First-principles data

Crystal & System & Functional & Remark & Local magnetic moment on the Mo atom in charge state -1, within its PAW sphere [μB] & Local magnetic moment on the Mo atom in charge state -2, within its PAW sphere [μB] \\
\hline
α-aluminum trifluoride & Mo interstitial defect & r²SCAN & the spin is unsure; a lower state may be missing & 0.93 & 1.74 \\